We ran DFT-PBEsol on neutral gallium on the phosphorus site (next to 1 Ga and 3 In) in In2GaP3 in P3m1 (24-atom cell, chemical potentials of the pure elements) (remark: doubtful) and found that its E_f is 1.9 eV.
We ran DFT-PBE on a neutral vacant silicon site in YAlSi in Cmcm (36-atom cell, chemical potentials of the pure elements) (remark: doubtful: it includes the strain energy of another functional's geometry) and found that its E_f is 1.5 eV.
When neutral selenium on the sulfur site (site 2 of 3) in Pb6S5Se in P-3m1 (36-atom cell, chemical potentials of the pure elements) is calculated with PET-OMAD-S (machine-learned potential), the E_f is 0.1 eV.
We ran PET-OMat-S+D3(BJ) (machine-learned potential) on neutral arsenic on the germanium site in chalcopyrite cadmium germanium arsenide (32-atom cell, chemical potentials of the pure elements) and found that its E_f is 0.9 eV.
When neutral carbon on the silicon site (site 1 of 3) in SnSi5C6 in C2 (36-atom cell, chemical potentials of the pure elements) is calculated with PET-OMat-S (machine-learned potential), the E_f is 3.9 eV.
We ran MACE-MPA-0 (machine-learned potential) on a neutral vacant copper site in CuGaS2 (copper gallium sulfide) in R-3m (28-atom cell, chemical potentials of the pure elements) and found that its E_f is -0.5 eV.
When a neutral vacant oxygen site (site 2 of 3) in ordered Mg0.8Zn0.2O in R-3m (40-atom cell, chemical potentials of the pure elements) is calculated with DFT-PBEsol, the E_f is 6.9 eV.
When neutral gallium on the aluminum site (6-fold site) in GaAlO3 in Cm (30-atom cell, chemical potentials of the pure elements) is calculated with MACE-MPA-0 (machine-learned potential), the E_f is 2.9 eV.
When a neutral vacant indium site in InAs (indium arsenide) (32-site supercell, μ_In at the In-rich limit) is calculated with DFT-PBE, the E_f is 3.4 eV.
When a neutral vacant niobium site in NbAlN2 in P-3m1 (+2.4% biaxial strain in the (0001) plane of the ordered structure, 36-atom supercell, referenced to the pure elements) is calculated with r2SCAN+D3(BJ)-ATM+SOC (remark: doubtful: it includes the strain energy of another functional's geometry), the E_f is 1.7 eV.
We ran SevenNet-l3i5 (machine-learned potential) on a neutral vacant magnesium site (site 1 of 2) in Mg2ZnO3 in P-1 (24-atom cell, chemical potentials of the pure elements) and found that its E_f is 7.3 eV.
We ran DFT (LDA) on neutral hafnium on the niobium site in HfTaNbC3 in I4mm (30-atom cell, chemical potentials of the pure elements) (remark: doubtful: it includes the strain energy of another functional's geometry) and found that its E_f is -1.2 eV.